First-principles data

Calculations on a 2D sheet of 1T-TiSe$_2$ (space group P-3m1, no. 164) (N = 2 layers) with LDA yield a near-Fermi-level density of states (DOS, window half-width ≈ 0.2 eV) of 0.298 states/eV per atom.
Calculations on a (11-20)-oriented surface of alpha-Bi (4.5 Å thick film) with GGA-PBEsol (remark: doubtful) yield a near-Fermi-level density of states (DOS, window half-width ≈ 0.2 eV) of 0.279 states/eV per atom.
With LDA, we obtain for a (010)-oriented surface of TiSi (space group Cmmm, no. 65) (6.2 Å thick film) a near-Fermi-level density of states (DOS, window half-width ≈ 0.2 eV) of 0.807 states/eV per atom.
Calculations on a (110)-oriented surface of MnRhP$_4$ (space group P2/m, no. 10) (4.8 Å thick film) with LDA (remark: doubtful) yield a near-Fermi-level density of states (DOS, window half-width ≈ 0.2 eV) of 0.271 states/eV per atom.
Calculations on a (110)-oriented surface of ordered Hf$_{0.5}$Ti$_{0.5}$N (space group P4/mmm, no. 123) (6.6 Å thick film) with GGA-PBE yield a near-Fermi-level density of states (DOS, window half-width ≈ 0.2 eV) of 0.427 states/eV per atom.
With LDA, we obtain for ordered PtGe$_{0.5}$Si$_{0.5}$ (space group Pmc2$_1$, no. 26) a near-Fermi-level density of states (DOS, window half-width ≈ 0.2 eV) of 0.245 states/eV per atom.
With rSCAN, we obtain for a 2D sheet of HfSeTe (space group P3m1, no. 156) (N = 2 layers) a near-Fermi-level density of states (DOS, window half-width ≈ 0.2 eV) of 0.143 states/eV per atom.
Calculations on MoReS$_2$Se$_2$ (space group Cm, no. 8) with PBE+D3(BJ) yield a near-Fermi-level density of states (DOS, window half-width ≈ 0.2 eV) of 0.428 states/eV per atom.
With GGA-PBEsol, we obtain for a (100)-oriented surface of LaNi$_2$Ge$_2$ (space group I4/mmm, no. 139) (6.2 Å thick film) a near-Fermi-level density of states (DOS, window half-width ≈ 0.2 eV) of 0.703 states/eV per atom.
With GGA-PBEsol, we obtain for a (110)-oriented surface of CuTe (space group Fm-3m, no. 225) (5.7 Å thick film) a near-Fermi-level density of states (DOS, window half-width ≈ 0.2 eV) of 0.744 states/eV per atom.
With GGA-PBEsol, we obtain for CsCl-type SiCo (space group Pm-3m, no. 221) a near-Fermi-level density of states (DOS, window half-width ≈ 0.2 eV) of 0.882 states/eV per atom, a mean Fermi velocity ⟨v$_F$⟩ of 2.521 10⁵ m/s, a spin polarization near the Fermi level of -55.11 % and a max. atomic spin moment m$_s$ of 0.535 μB.
Calculations on a 2D sheet of VTaTe$_4$ (space group P2/m, no. 10) (N = 2 layers) with LDA (VWN) yield a near-Fermi-level density of states (DOS, window half-width ≈ 0.2 eV) of 0.696 states/eV per atom, a spin polarization near the Fermi level of -1.52 % and a max. atomic spin moment m$_s$ of 0.802 μB.